## tetragonal Ti3Ge (100)/orthorhombic AlInN2 (010) [wurtzite (10-10)]
r2SCAN+rVV10 results
minimum atom–atom distance between film and substrate: 1.85 angstrom
interface dipole: -0.28 eV

## R-3c AlF3(01-12) on Im-3m Ta(110)
r2SCAN+rVV10 results
remark: an idealized interface; this method failed its lab check
frozen-ion inverse interfacial capacitance: -2.0 m²/F
additional equivalent oxide thickness (EOT) with clamped ions: -0.7 angstrom

## iron tetraboride/β-Ga2O3 (001) interface
r2SCAN results
specific interfacial energy: 2.01 J m⁻²

## LaAlO3/CaSn0.75Ge0.25O3 on LaAlO3(001)
a dielectric-dependent hybrid + spin-orbit coupling results
valence-band edge of the first layer above that of the second layer: 0.440 eV
calculated band gap of the first layer: 5.680 eV
calculated band gap of the second layer: 5.174 eV

## tetragonal Ta4N5 (001)/cubic calcium selenide (100)
r2SCAN+rVV10 results
minimum atom–atom distance between film and substrate: 2.47 angstrom
interface dipole: 0.27 eV

## Al0.5Ga0.5Sb/In0.4375Al0.5625As0.375Sb0.625 interface grown on Al0.5Ga0.5Sb(001)
HSE06 + spin-orbit coupling results
conduction-band edge of the second layer above that of the first layer: -0.299 eV
valence-band edge of the first layer above that of the second layer: 0.192 eV
calculated band gap of the first layer: 1.190 eV
calculated band gap of the second layer: 1.083 eV

## film of titanium (0001) on Sr-ended orthorhombic perovskite-type strontium stannate (010)
r2SCAN+rVV10 results
remark: this method failed its lab check
reversible work per unit area to separate the interface into two free surfaces: 1.62 J m⁻²
work of adhesion (capped at twice the metal surface energy): 1.62 J m⁻²
wetting angle: 109 °

## crystalline Mo3Pt on amorphous ZrO2 with 4.5 O/nm² between them
r2SCAN results
remark: a learned potential made the glass; this method failed its lab check
EWF: 4.545 eV